Relaxed structures from a DFT study of Li on Zr's site in HfZrO4 (P-1)

They can include metastable forms and reference structures, such as a clean host or a free molecule. Learned potentials proposed many of the starting structures, and made any amorphous part.

A periodic cell (Hf24LiO96Zr23, charge -1), relaxed in r2SCAN with forces of up to 0.16 eV/Å left:
144
Lattice="4.2063 -10.4216 -5.2528 -4.2767 -10.3946 5.2606 -6.9153 -0.0147 -10.4522" pbc="T T T"
Zr -3.571 -10.639 -14.147
O -2.603 -8.995 -13.103
O -4.357 -11.312 -12.27
O -4.3 -6.132 -12.27
Li -0.85 -10.542 -11.954
Hf -3.127 -12.776 -11.562
Hf -3.069 -7.687 -11.575
O -4.865 -13.919 -11.257
O -4.835 -8.701 -11.253
O -6.734 -16.925 -10.553
O -6.736 -11.7 -10.569
O -6.704 -6.496 -10.561
O -6.694 -1.289 -10.584
O -1.632 -11.774 -10.515
O -2.044 -9.056 -10.273
O -3.974 -17.284 -9.679
O -3.969 -12.106 -9.682
O -3.899 -6.929 -9.663
Hf -5.628 -13.226 -9.378
Hf -5.587 -8.034 -9.358
Hf -5.701 -18.41 -9.307
Hf -0.593 -8.01 -9.295
Hf -5.621 -2.814 -9.349
Zr -2.747 -15.827 -8.96
Zr -2.687 -10.643 -8.993
Zr -2.728 -5.425 -8.956
Zr -7.869 -15.842 -8.904
Zr -7.846 -10.641 -8.924
Zr -7.819 -5.457 -8.915
O 0.646 -9.552 -8.75
O -4.453 -14.702 -8.641
O -4.435 -9.531 -8.643
O -4.412 -4.297 -8.638
O -1.116 -11.759 -7.952
O -1.138 -6.576 -7.951
O -6.303 -1.426 -7.981
O -6.248 -16.92 -7.933
O -6.272 -11.761 -7.946
O -6.244 -6.583 -7.942
O -6.774 -14.245 -7.71
O -1.626 -14.246 -7.743
O -6.752 -9.073 -7.688
O -1.615 -9.061 -7.685
O -6.739 -3.901 -7.699
O -8.606 -11.333 -7.052
O 1.695 -11.288 -7.063
O -3.416 -16.427 -7.026
O -3.433 -11.304 -7.043
O -8.603 -6.192 -7.037
O -3.427 -6.099 -7.03
O -4.083 -19.107 -6.822
Zr -0.032 -10.207 -6.76
Zr -5.183 -15.378 -6.734
Zr -5.159 -10.204 -6.735
Zr -5.158 -4.995 -6.727
Hf -2.272 -18.009 -6.434
Hf -7.41 -12.782 -6.293
Hf -2.262 -12.797 -6.327
Hf -7.384 -7.629 -6.25
Hf -2.259 -7.596 -6.291
O 1.163 -8.685 -6.063
O -9.101 -13.892 -5.982
O -3.986 -13.863 -6.029
O -3.955 -8.694 -6.016
O -3.942 -3.507 -6.008
O -8.998 -8.856 -5.77
O -0.738 -16.913 -5.371
O -0.687 -11.701 -5.351
O -0.677 -6.491 -5.352
O -5.821 -16.887 -5.319
O -5.833 -11.71 -5.318
O -5.819 -6.515 -5.331
O -1.176 -14.36 -5.122
O -6.318 -14.327 -5.093
O -6.269 -9.147 -5.07
O -1.143 -9.141 -5.104
O -6.279 -3.954 -5.107
O -1.112 -3.948 -5.101
O -3.116 -17.484 -4.575
O 2.101 -12.149 -4.454
O 2.117 -6.926 -4.474
O -2.998 -12.165 -4.418
O -8.223 -12.031 -4.432
O -2.997 -6.946 -4.416
O -2.971 -1.767 -4.41
Hf -4.726 -2.79 -4.151
Hf -4.724 -13.231 -4.14
Hf 0.407 -13.244 -4.148
Hf -4.703 -8.052 -4.132
Hf 0.417 -8.03 -4.147
Zr -1.877 -15.893 -3.758
Zr -1.796 -10.646 -3.707
Zr -1.803 -5.422 -3.7
Zr -6.936 -10.678 -3.591
O -3.584 -14.789 -3.459
O 1.579 -14.743 -3.425
O -3.5 -9.537 -3.422
O 1.562 -9.541 -3.446
O -3.534 -4.339 -3.419
O -8.413 -9.145 -2.987
O -0.278 -16.981 -2.752
O -5.305 -11.763 -2.737
O -0.229 -11.796 -2.731
O -5.362 -6.571 -2.73
O -0.217 -6.568 -2.73
O -0.766 -19.468 -2.518
O -5.857 -14.257 -2.473
O -0.758 -14.298 -2.51
O -5.759 -9.063 -2.491
O -0.725 -9.059 -2.485
O -0.697 -3.852 -2.485
O -2.605 -16.548 -1.862
O -7.615 -11.358 -1.813
O -2.525 -11.305 -1.796
O -2.537 -6.096 -1.793
Zr -4.29 -15.385 -1.495
Zr 0.85 -15.396 -1.525
Zr -4.241 -10.203 -1.499
Zr 0.87 -10.182 -1.519
Zr -4.254 -4.969 -1.518
Zr 0.904 -4.99 -1.511
Hf -1.399 -18.014 -1.091
Hf -6.523 -12.794 -1.059
Hf -1.363 -12.813 -1.09
Hf -1.349 -7.589 -1.078
Hf -1.344 -2.377 -1.079
O -3.081 -13.896 -0.796
O -3.055 -8.696 -0.771
O -3.058 -3.47 -0.796
O -4.932 -11.689 -0.095
O -0.303 -19.529 0.073
O -0.288 -14.339 0.115
O -5.417 -9.126 0.108
O -0.255 -9.119 0.131
O -0.247 -3.923 0.128
O -2.146 -12.122 0.795
O -2.133 -6.918 0.789
Hf -3.85 -13.212 1.115
Hf -3.838 -8.017 1.093
Zr -6.086 -10.617 1.524
O -2.665 -14.713 1.832
O -2.626 -9.456 1.877
O -4.488 -11.748 2.514
Zr -3.387 -10.179 3.741

A periodic cell (Hf24LiO96Zr23, charge +1), relaxed in r2SCAN with forces of up to 0.21 eV/Å left:
144
Lattice="4.2063 -10.4216 -5.2528 -4.2767 -10.3946 5.2606 -6.9153 -0.0147 -10.4522" pbc="T T T"
Zr -3.602 -10.645 -14.149
O -2.123 -11.84 -13.205
O -2.588 -9.004 -13.063
O -4.355 -11.295 -12.238
O -4.309 -6.102 -12.242
Li -1.699 -10.35 -11.867
Hf -3.121 -7.656 -11.557
Hf -3.169 -12.811 -11.544
O -4.872 -8.68 -11.25
O -4.885 -13.927 -11.239
O -6.745 -11.705 -10.552
O -6.687 -1.287 -10.554
O -6.744 -16.931 -10.545
O -1.685 -11.761 -10.517
O -6.709 -6.487 -10.546
O -2.095 -9.085 -10.3
O -3.982 -12.134 -9.653
O -3.968 -17.34 -9.645
O -3.906 -6.943 -9.64
Hf -5.642 -13.234 -9.353
Hf -0.552 -8.062 -9.367
Hf -5.614 -8.024 -9.353
Hf -5.757 -18.386 -9.331
Hf -5.622 -2.809 -9.312
Zr -2.707 -10.652 -8.974
Zr -7.886 -15.838 -8.893
Zr -2.75 -15.843 -8.948
Zr -7.833 -10.633 -8.897
Zr -2.719 -5.454 -8.943
Zr -7.83 -5.437 -8.91
O 0.688 -9.523 -8.685
O -4.456 -14.725 -8.626
O -4.45 -9.537 -8.65
O -4.424 -4.332 -8.647
O -1.117 -11.764 -7.954
O -1.115 -6.611 -7.973
O -6.272 -16.925 -7.93
O -6.268 -11.767 -7.921
O -6.246 -6.564 -7.929
O -6.773 -14.246 -7.681
O -1.641 -14.244 -7.741
O -6.755 -9.057 -7.691
O -1.613 -9.078 -7.71
O -6.741 -3.897 -7.692
O 1.674 -11.328 -7.089
O -3.435 -16.502 -7.034
O -8.573 -11.314 -6.985
O -3.442 -11.316 -7.036
O -8.605 -6.162 -7.018
O -3.398 -6.069 -6.996
Zr -5.136 -10.19 -6.767
Zr -0.038 -10.206 -6.755
Zr -5.183 -15.402 -6.727
Zr -5.154 -4.999 -6.74
Hf -2.162 -17.943 -6.365
Hf -7.405 -12.805 -6.271
Hf -2.273 -12.804 -6.311
Hf -7.406 -7.602 -6.267
Hf -2.233 -7.606 -6.307
O -3.894 -19.162 -6.179
O -3.964 -3.373 -6.116
O -9.108 -13.854 -5.955
O -3.99 -13.894 -5.979
O -3.949 -8.675 -6.021
O 1.16 -8.697 -6.036
O -9.02 -8.822 -5.798
O -0.681 -16.878 -5.354
O -5.837 -16.897 -5.327
O -5.816 -11.687 -5.293
O -0.726 -11.699 -5.334
O -5.829 -6.516 -5.325
O -0.675 -6.48 -5.338
O -6.316 -14.328 -5.066
O -1.18 -14.343 -5.118
O -6.253 -9.14 -5.106
O -1.162 -9.136 -5.101
O -6.248 -3.958 -5.107
O -1.137 -3.93 -5.097
O -3.036 -1.628 -4.573
O -3.072 -17.41 -4.528
O 2.114 -6.932 -4.452
O -3.068 -12.137 -4.401
O 2.084 -12.132 -4.449
O -2.984 -6.951 -4.403
O -8.17 -12.051 -4.287
Hf -4.75 -2.748 -4.173
Hf -4.735 -13.265 -4.12
Hf 0.392 -13.231 -4.136
Hf -4.687 -8.009 -4.135
Hf 0.41 -8.035 -4.131
Zr -6.873 -10.581 -3.778
Zr -1.848 -15.876 -3.739
Zr -1.825 -10.643 -3.697
Zr -1.804 -5.439 -3.668
O -3.508 -4.268 -3.451
O -3.553 -14.759 -3.426
O 1.565 -14.733 -3.416
O -3.58 -9.565 -3.408
O 1.549 -9.541 -3.424
O -8.515 -9.363 -3.192
O -0.269 -16.986 -2.732
O -0.265 -11.782 -2.715
O -0.215 -6.568 -2.709
O -5.32 -6.533 -2.727
O -5.673 -11.749 -2.571
O -0.758 -19.474 -2.496
O -5.816 -14.298 -2.458
O -0.764 -14.283 -2.493
O -0.758 -9.063 -2.479
O -5.838 -9.036 -2.486
O -0.698 -3.849 -2.48
O -2.581 -16.548 -1.843
O -2.596 -11.337 -1.793
O -8.385 -9.836 -1.79
O -2.54 -6.08 -1.794
Zr -4.247 -15.433 -1.501
Zr 0.828 -15.392 -1.516
Zr -4.259 -10.179 -1.469
Zr 0.85 -10.183 -1.502
Zr 0.895 -4.975 -1.482
Zr -4.243 -4.922 -1.53
Hf -1.407 -18.029 -1.079
Hf -1.379 -12.812 -1.071
Hf -1.349 -7.585 -1.07
Hf -1.336 -2.377 -1.065
Hf -6.406 -12.96 -0.945
O -3.095 -13.907 -0.756
O -3.067 -8.686 -0.773
O -3.053 -3.459 -0.78
O -4.906 -11.698 -0.055
O -0.32 -19.533 0.091
O -0.306 -14.345 0.132
O -5.382 -9.115 0.135
O -0.274 -9.12 0.137
O -0.25 -3.911 0.143
O -2.131 -12.125 0.832
O -2.117 -6.926 0.808
Hf -3.808 -8.015 1.128
Hf -3.811 -13.197 1.156
Zr -6.069 -10.6 1.55
O -2.666 -14.708 1.864
O -2.625 -9.479 1.886
O -4.478 -11.745 2.546
Zr -3.381 -10.186 3.764

A periodic cell (Hf24LiO96Zr23, charge -2, atomic moments summing to 0.8 μB), relaxed in r2SCAN:
144
Lattice="4.2063 -10.4216 -5.2528 -4.2767 -10.3946 5.2606 -6.9153 -0.0147 -10.4522" pbc="T T T"
Zr -3.544 -10.634 -14.126
O -2.648 -9.001 -13.066
O -4.295 -6.123 -12.261
O -4.351 -11.303 -12.242
Li -0.791 -10.365 -12.066
Hf -3.094 -7.692 -11.565
Hf -3.114 -12.77 -11.548
O -4.864 -13.897 -11.25
O -4.874 -8.683 -11.258
O -6.751 -16.897 -10.56
O -6.73 -11.701 -10.556
O -6.71 -6.497 -10.557
O -6.671 -1.291 -10.572
O -1.626 -11.765 -10.502
O -2.128 -9.042 -10.24
O -3.936 -17.344 -9.662
O -3.954 -12.122 -9.656
O -3.915 -6.929 -9.651
Hf -5.614 -13.234 -9.363
Hf -5.597 -8.04 -9.357
Hf -0.525 -8.044 -9.365
Hf -5.66 -18.478 -9.323
Hf -5.612 -2.83 -9.341
Zr -2.682 -10.634 -8.985
Zr -7.852 -15.865 -8.905
Zr -2.734 -15.861 -8.949
Zr -7.841 -10.646 -8.916
Zr -2.712 -5.45 -8.947
Zr -7.816 -5.443 -8.908
O 0.688 -9.55 -8.723
O -4.443 -14.736 -8.633
O -4.452 -9.547 -8.644
O -4.425 -4.34 -8.643
O -1.117 -6.576 -7.962
O -6.31 -1.454 -7.975
O -6.24 -16.954 -7.935
O -6.268 -11.78 -7.939
O -1.107 -11.768 -7.937
O -6.243 -6.592 -7.935
O -6.763 -14.266 -7.699
O -1.639 -14.261 -7.726
O -6.757 -9.077 -7.701
O -1.588 -9.07 -7.694
O -6.732 -3.907 -7.689
O -3.478 -16.567 -7.021
O -8.569 -11.292 -6.995
O -3.429 -11.301 -7.026
O 1.709 -11.287 -7.046
O -8.552 -6.099 -7.004
O -3.414 -6.101 -7.016
Zr -5.196 -15.399 -6.726
Zr -5.162 -10.208 -6.725
Zr -0.026 -10.207 -6.746
Zr -5.147 -4.993 -6.721
Hf -2.222 -17.985 -6.313
Hf -7.403 -12.799 -6.28
Hf -2.266 -12.8 -6.313
Hf -7.385 -7.617 -6.281
Hf -2.244 -7.605 -6.302
O 1.162 -8.674 -6.062
O -3.976 -19.137 -6.017
O -9.117 -13.888 -6.007
O -3.972 -13.9 -6.016
O -9.114 -8.664 -6.026
O -3.951 -8.692 -6.015
O -3.95 -3.481 -6.022
O -5.82 -16.9 -5.323
O -0.696 -16.893 -5.345
O -5.835 -11.706 -5.322
O -0.687 -11.694 -5.336
O -5.8 -6.502 -5.319
O -0.677 -6.498 -5.347
O -6.31 -14.347 -5.091
O -1.162 -14.341 -5.108
O -6.276 -9.132 -5.093
O -1.147 -9.145 -5.1
O -6.277 -3.961 -5.092
O -1.116 -3.953 -5.1
O -3.033 -17.351 -4.425
O -8.164 -12.166 -4.389
O -3.007 -12.157 -4.413
O 2.117 -12.149 -4.439
O -2.996 -6.954 -4.406
O 2.131 -6.959 -4.442
O -2.961 -1.774 -4.393
Hf -4.747 -13.214 -4.118
Hf 0.419 -13.225 -4.14
Hf -4.723 -8.04 -4.126
Hf 0.422 -8.039 -4.14
Hf -4.728 -2.781 -4.148
Zr -1.845 -15.84 -3.698
Zr -1.813 -10.641 -3.696
Zr -1.806 -5.429 -3.7
Zr -7.049 -10.62 -3.608
O -3.565 -14.731 -3.409
O 1.569 -14.75 -3.436
O 1.55 -9.565 -3.448
O -8.674 -9.486 -3.447
O -3.534 -9.538 -3.418
O -3.534 -4.337 -3.419
O -0.258 -16.978 -2.73
O -5.297 -11.769 -2.709
O -0.24 -11.781 -2.722
O -0.219 -6.574 -2.728
O -5.345 -6.546 -2.706
O -0.764 -19.464 -2.51
O -5.876 -14.256 -2.471
O -0.734 -14.265 -2.481
O -0.737 -9.056 -2.483
O -5.827 -9.027 -2.474
O -0.695 -3.855 -2.482
O -2.565 -16.489 -1.783
O -7.583 -11.282 -1.752
O -2.529 -11.283 -1.771
O -2.522 -6.077 -1.774
Zr -4.296 -15.383 -1.492
Zr 0.857 -15.387 -1.503
Zr -4.278 -10.204 -1.51
Zr 0.864 -10.188 -1.518
Zr -4.243 -4.955 -1.512
Zr 0.903 -4.999 -1.515
Hf -1.383 -18.003 -1.078
Hf -6.518 -12.77 -1.065
Hf -1.369 -12.805 -1.068
Hf -1.358 -7.596 -1.073
Hf -1.325 -2.376 -1.065
O -3.089 -13.875 -0.783
O -3.086 -8.665 -0.791
O -3.05 -3.452 -0.793
O -4.923 -11.685 -0.076
O -0.306 -19.545 0.082
O -0.281 -14.331 0.134
O -5.41 -9.124 0.132
O -0.273 -9.128 0.131
O -0.249 -3.926 0.131
O -2.124 -12.155 0.835
O -2.109 -6.949 0.83
Hf -3.844 -13.23 1.123
Hf -3.824 -8.021 1.113
Zr -6.062 -10.636 1.539
O -2.67 -14.743 1.82
O -2.664 -9.537 1.807
O -4.478 -11.76 2.528
Zr -3.386 -10.172 3.739

A periodic cell (Hf24LiO96Zr23, charge -3), relaxed in r2SCAN with forces of up to 0.13 eV/Å left:
144
Lattice="4.2063 -10.4216 -5.2528 -4.2767 -10.3946 5.2606 -6.9153 -0.0147 -10.4522" pbc="T T T"
Zr -3.534 -10.635 -14.125
O -2.649 -8.999 -13.072
O -4.295 -6.123 -12.264
O -4.345 -11.3 -12.241
Li -0.752 -10.329 -12.039
Hf -3.081 -7.691 -11.564
Hf -3.106 -12.767 -11.545
O -4.866 -13.886 -11.258
O -4.879 -8.676 -11.267
O -6.746 -16.894 -10.556
O -6.733 -11.698 -10.558
O -6.711 -6.497 -10.56
O -6.671 -1.294 -10.572
O -1.62 -11.764 -10.497
O -2.169 -9.054 -10.242
O -3.954 -12.123 -9.656
O -3.924 -6.929 -9.654
O -3.924 -17.361 -9.644
Hf -0.478 -8.091 -9.456
Hf -5.616 -13.23 -9.366
Hf -5.597 -8.039 -9.362
Hf -5.653 -18.485 -9.319
Hf -5.606 -2.833 -9.341
Zr -2.681 -10.63 -8.979
Zr -2.695 -5.463 -8.952
Zr -7.843 -15.865 -8.902
Zr -2.728 -15.857 -8.941
Zr -7.846 -10.643 -8.916
Zr -7.817 -5.444 -8.908
O -4.454 -14.735 -8.651
O 0.701 -9.565 -8.664
O -4.464 -9.553 -8.647
O -4.423 -4.346 -8.646
O -1.113 -6.585 -7.973
O -6.302 -1.454 -7.972
O -6.234 -16.954 -7.935
O -6.269 -11.778 -7.94
O -1.105 -11.771 -7.932
O -6.247 -6.593 -7.94
O -6.766 -14.263 -7.703
O -1.634 -14.253 -7.73
O -6.763 -9.075 -7.702
O -1.597 -9.09 -7.697
O -6.73 -3.905 -7.69
O -3.429 -16.456 -7.005
O -8.568 -11.287 -6.993
O -3.431 -11.297 -7.022
O 1.713 -11.299 -7.034
O -8.545 -6.086 -6.995
O -3.413 -6.109 -7.021
Zr -5.181 -15.396 -6.727
Zr -5.163 -10.202 -6.724
Zr -0.022 -10.198 -6.747
Zr -5.141 -4.994 -6.726
Hf -2.352 -18.044 -6.292
Hf -7.4 -12.801 -6.281
Hf -2.263 -12.795 -6.315
Hf -7.385 -7.615 -6.281
Hf -2.234 -7.614 -6.324
O -4.013 -19.026 -6.004
O -9.119 -13.888 -6.015
O -3.983 -13.867 -6.023
O -3.952 -8.69 -6.022
O 1.171 -8.672 -6.047
O -9.125 -8.644 -6.045
O -3.944 -3.491 -6.017
O -0.672 -6.507 -5.352
O -5.844 -16.876 -5.325
O -0.702 -16.9 -5.336
O -5.837 -11.697 -5.32
O -0.685 -11.696 -5.332
O -5.801 -6.499 -5.33
O -6.307 -14.336 -5.09
O -1.168 -14.339 -5.112
O -6.276 -9.126 -5.099
O -1.145 -9.144 -5.1
O -6.274 -3.957 -5.094
O -1.114 -3.964 -5.104
O -3.021 -17.344 -4.381
O -8.158 -12.185 -4.398
O -3.004 -12.151 -4.411
O 2.122 -12.158 -4.433
O -2.993 -6.958 -4.416
O 2.137 -6.96 -4.434
O -2.96 -1.776 -4.394
Hf -4.744 -13.213 -4.118
Hf 0.418 -13.227 -4.145
Hf -4.727 -8.033 -4.124
Hf 0.426 -8.04 -4.139
Hf -4.725 -2.785 -4.143
Zr -1.831 -15.841 -3.704
Zr -1.815 -10.638 -3.694
Zr -1.814 -5.435 -3.705
Zr -7.052 -10.626 -3.612
O -8.695 -9.532 -3.506
O 1.569 -14.753 -3.436
O -3.561 -14.73 -3.415
O 1.553 -9.57 -3.45
O -3.534 -9.532 -3.415
O -3.536 -4.344 -3.418
O -0.248 -16.975 -2.724
O -5.285 -11.774 -2.707
O -0.239 -11.778 -2.723
O -5.347 -6.552 -2.728
O -0.22 -6.573 -2.73
O -0.764 -19.459 -2.507
O -5.876 -14.26 -2.475
O -0.73 -14.259 -2.483
O -0.732 -9.055 -2.484
O -5.84 -9.044 -2.477
O -0.695 -3.858 -2.485
O -2.551 -16.479 -1.772
O -7.591 -11.313 -1.775
O -2.53 -11.278 -1.77
O -2.526 -6.083 -1.777
Zr -4.298 -15.399 -1.505
Zr 0.859 -15.383 -1.501
Zr -4.289 -10.195 -1.507
Zr 0.868 -10.188 -1.52
Zr -4.269 -4.987 -1.509
Zr 0.905 -5.002 -1.519
Hf -1.378 -17.999 -1.075
Hf -6.515 -12.773 -1.071
Hf -1.375 -12.802 -1.071
Hf -1.359 -7.597 -1.073
Hf -1.33 -2.385 -1.064
O -3.093 -13.874 -0.789
O -3.078 -8.669 -0.793
O -3.053 -3.47 -0.792
O -4.924 -11.692 -0.079
O -0.304 -19.547 0.081
O -0.282 -14.33 0.131
O -5.396 -9.137 0.14
O -0.274 -9.13 0.129
O -0.246 -3.931 0.132
O -2.125 -12.158 0.835
O -2.107 -6.949 0.83
Hf -3.848 -13.234 1.118
Hf -3.838 -8.014 1.101
Zr -6.068 -10.636 1.546
O -2.669 -14.745 1.816
O -2.669 -9.539 1.801
O -4.476 -11.763 2.527
Zr -3.386 -10.169 3.736

A periodic cell (Hf24LiO96Zr23, charge -3), relaxed in r2SCAN with forces of up to 0.20 eV/Å left:
144
Lattice="4.2063 -10.4216 -5.2528 -4.2767 -10.3946 5.2606 -6.9153 -0.0147 -10.4522" pbc="T T T"
Zr -3.53 -10.637 -14.126
O -2.642 -9.003 -13.07
O -4.294 -6.124 -12.265
O -4.343 -11.3 -12.241
Li -0.781 -10.293 -11.924
Hf -3.08 -7.691 -11.567
Hf -3.104 -12.77 -11.549
O -4.866 -13.886 -11.26
O -4.876 -8.677 -11.269
O -6.746 -16.893 -10.558
O -6.731 -11.699 -10.56
O -6.709 -6.499 -10.562
O -6.669 -1.294 -10.576
O -1.615 -11.76 -10.505
O -2.152 -9.067 -10.259
O -3.949 -12.126 -9.657
O -3.916 -6.937 -9.654
O -3.924 -17.361 -9.646
Hf -0.475 -8.088 -9.455
Hf -5.614 -13.23 -9.367
Hf -5.594 -8.041 -9.364
Hf -5.656 -18.482 -9.325
Hf -5.605 -2.837 -9.344
Zr -2.681 -10.631 -8.981
Zr -2.693 -5.465 -8.953
Zr -7.843 -15.864 -8.904
Zr -2.727 -15.858 -8.943
Zr -7.844 -10.644 -8.917
Zr -7.815 -5.445 -8.91
O -4.454 -14.737 -8.653
O 0.701 -9.566 -8.668
O -4.423 -4.352 -8.65
O -4.461 -9.554 -8.65
O -1.11 -6.585 -7.974
O -6.313 -1.467 -7.979
O -6.235 -16.955 -7.936
O -6.268 -11.779 -7.942
O -1.105 -11.772 -7.936
O -6.245 -6.597 -7.941
O -6.765 -14.263 -7.704
O -1.632 -14.254 -7.732
O -6.761 -9.077 -7.705
O -1.597 -9.088 -7.702
O -6.729 -3.913 -7.69
O -3.427 -16.457 -7.006
O -8.566 -11.286 -6.992
O -3.429 -11.297 -7.023
O 1.713 -11.299 -7.036
O -8.543 -6.084 -6.996
O -3.411 -6.11 -7.023
Zr -0.022 -10.198 -6.75
Zr -5.18 -15.396 -6.728
Zr -5.163 -10.204 -6.724
Zr -5.139 -4.997 -6.727
Hf -2.348 -18.043 -6.295
Hf -7.398 -12.801 -6.281
Hf -2.262 -12.797 -6.317
Hf -7.384 -7.617 -6.283
Hf -2.233 -7.614 -6.325
O 1.171 -8.672 -6.051
O -9.13 -8.636 -6.056
O -4.009 -19.026 -6.005
O -9.119 -13.888 -6.018
O -3.983 -13.867 -6.025
O -3.951 -8.691 -6.024
O -3.944 -3.491 -6.021
O -0.672 -6.507 -5.354
O -5.842 -16.878 -5.326
O -0.7 -16.9 -5.338
O -5.836 -11.698 -5.322
O -0.685 -11.697 -5.335
O -5.8 -6.499 -5.331
O -6.306 -14.339 -5.092
O -1.167 -14.339 -5.114
O -6.276 -9.126 -5.101
O -1.144 -9.145 -5.103
O -6.273 -3.956 -5.095
O -1.112 -3.965 -5.106
O -3.019 -17.345 -4.382
O -8.155 -12.192 -4.395
O -3.003 -12.152 -4.412
O 2.122 -12.157 -4.437
O -2.992 -6.959 -4.418
O 2.138 -6.96 -4.436
O -2.958 -1.778 -4.395
Hf -4.745 -13.212 -4.119
Hf 0.42 -13.226 -4.148
Hf -4.728 -8.035 -4.126
Hf 0.428 -8.041 -4.142
Hf -4.723 -2.786 -4.146
Zr -1.83 -15.841 -3.705
Zr -1.814 -10.639 -3.697
Zr -1.813 -5.436 -3.707
Zr -7.063 -10.625 -3.607
O 1.556 -9.57 -3.451
O -8.698 -9.532 -3.53
O 1.57 -14.753 -3.439
O -3.56 -14.73 -3.417
O -3.533 -9.533 -3.418
O -3.536 -4.345 -3.422
O -0.247 -16.976 -2.726
O -5.284 -11.777 -2.706
O -0.238 -11.778 -2.726
O -5.346 -6.553 -2.729
O -0.219 -6.574 -2.733
O -0.763 -19.46 -2.509
O -5.876 -14.262 -2.477
O -0.728 -14.259 -2.485
O -0.731 -9.055 -2.486
O -5.84 -9.044 -2.479
O -0.694 -3.859 -2.487
O -2.55 -16.478 -1.774
O -7.588 -11.306 -1.769
O -2.528 -11.278 -1.771
O -2.524 -6.084 -1.778
Zr -4.297 -15.398 -1.507
Zr 0.86 -15.383 -1.504
Zr -4.289 -10.197 -1.51
Zr 0.87 -10.188 -1.522
Zr -4.268 -4.987 -1.51
Zr 0.905 -5.003 -1.521
Hf -1.378 -17.999 -1.077
Hf -6.514 -12.772 -1.073
Hf -1.373 -12.803 -1.072
Hf -1.358 -7.598 -1.075
Hf -1.329 -2.384 -1.066
O -3.092 -13.874 -0.79
O -3.077 -8.669 -0.796
O -3.053 -3.47 -0.795
O -4.922 -11.693 -0.079
O -0.305 -19.546 0.08
O -0.28 -14.33 0.13
O -5.395 -9.137 0.138
O -0.272 -9.131 0.127
O -0.246 -3.932 0.129
O -2.123 -12.16 0.835
O -2.106 -6.951 0.829
Hf -3.847 -13.234 1.116
Hf -3.837 -8.016 1.099
Zr -6.065 -10.636 1.544
O -2.668 -14.746 1.815
O -2.669 -9.543 1.797
O -4.475 -11.763 2.526
Zr -3.384 -10.168 3.735

A periodic cell (Hf12LiO48Zr11, charge -1), relaxed in r2SCAN with forces of up to 0.27 eV/Å left:
72
Lattice="-6.0065 5.1987 -5.2178 -6.0416 -5.2094 -5.2139 -3.3502 0.0228 10.493" pbc="T T T"
Li -10.397 0.155 -6.812
O -8.323 -0.156 -6.709
Hf -7.314 -2.431 -6.224
O -8.729 1.214 -6.203
O -6.318 -3.917 -5.166
O -10.975 -1.348 -5.236
O -6.21 1.278 -5.087
O -11.382 1.347 -5.02
O -8.163 3.354 -4.512
O -8.091 -1.788 -4.37
Hf -9.869 -2.776 -4.125
Hf -9.879 2.358 -4.039
Zr -12.013 -0.212 -3.707
Zr -6.917 -0.223 -3.671
O -8.649 0.862 -3.386
O -5.425 3.755 -2.752
O -10.445 -1.352 -2.665
O -5.298 -1.364 -2.683
O -6.016 -3.812 -2.59
O -5.815 1.302 -2.457
O -10.946 1.341 -2.415
O -7.619 -0.9 -1.76
O -2.519 -0.944 -1.791
O -7.685 4.292 -1.81
O -12.753 -0.855 -1.739
Zr -14.483 0.24 -1.497
Zr -9.34 0.204 -1.457
Zr -4.236 0.197 -1.495
Hf -6.438 -2.465 -1.08
Hf -6.417 2.848 -1.071
O -3.076 1.862 -0.893
O -8.217 -3.467 -0.771
O -8.155 1.732 -0.763
O -4.874 -1.317 -0.095
O -10.03 -1.258 -0.048
O -5.352 1.238 0.127
O -10.504 1.304 0.164
O -7.257 -1.724 0.847
O -7.246 3.526 0.813
O -12.319 -1.753 0.957
Hf -8.98 -2.793 1.139
Hf -8.9 2.416 1.101
Zr -6.043 -0.229 1.53
Zr -0.896 -0.233 1.548
Zr -11.241 -0.075 1.596
O -12.968 0.845 1.686
O -2.7 0.807 1.738
O -7.775 -4.307 1.812
O -7.739 0.886 1.826
O -4.482 -1.389 2.527
O -9.541 3.89 2.531
O -9.727 -1.352 2.618
O -9.969 1.439 2.723
O -10.091 -3.841 2.771
O -4.95 1.384 2.762
O -6.758 -0.842 3.481
Zr -3.359 0.244 3.71
Zr -8.484 0.248 3.76
Hf -5.611 -2.378 4.19
Hf -10.62 2.824 4.171
Hf -5.556 2.842 4.199
O -7.357 -3.388 4.412
O -7.282 1.782 4.462
O -4.025 -1.252 5.13
O -9.12 -1.251 5.199
O -9.124 3.958 5.151
O -4.488 1.297 5.377
O -6.326 -1.751 6.091
Hf -8.085 -2.823 6.396
Hf -8.02 2.402 6.397
Zr -5.141 -0.219 6.779
O -6.87 0.858 7.069
